Calculated properties

HSE06 hybrid DFT run on Bi2CaTe4 (space group R-3m, No. 166) finished: calculated band-gap energy = 1.57 eV
r2SCAN meta-GGA run on As3NaNi4 (space group P4/mmm, No. 123), (001) surface, no spin finished: workfunction = 2.94 eV
r2SCAN meta-GGA run on Fe15GaGe4 (space group P4/mmm, No. 123), (103) surface finished: E_surf = 2.19 J/m2
r2SCAN meta-GGA run on LaPtSn (space group P-62m, No. 189) finished: lowest E_f (antisite pair) = 1.66 eV
r2SCAN+rVV10 run on AgIn2SbTe2 (space group I-4m2, No. 119), neutral In vacancy defect, In-rich finished: formation energy = 2.03 eV
HSE06 hybrid DFT run on Ca5Nb4O15 (space group P-3c1, No. 165) finished: calculated band-gap energy = 4.62 eV
HSE06 hybrid DFT run on O7Tl4V2 (space group P-3m1, No. 164) finished: total magnetic moment per atom = 0.00 Bohr magnetons per atom
the study of adsorption in HSE06+D4 (starting from r2SCAN+rVV10's structures) run on HgZnSe2 (space group P-4m2), (112) surface finished: CO adsorption energy (HSE06+D4) = -0.35 eV